DFT results

MgLaScIn (F-43m) was studied in SG4, where its lowest optical phonon at the zone centre (negative if imaginary) equals 124.3 cm⁻¹.

Within HSE06, CaCuZn2 (R3m) is found to have a lowest optical phonon at the zone centre (negative if imaginary) of 69.80 cm⁻¹.

Within PBEsol, YTi2N3 (I4/mmm) (at 6 GPa) is found to have a lowest optical phonon at the zone centre (negative if imaginary) of 197.4 cm⁻¹.

Within optB88-vdW, AgCN (P6mm) is found to have a lowest optical phonon at the zone centre (negative if imaginary) of 145.6 cm⁻¹.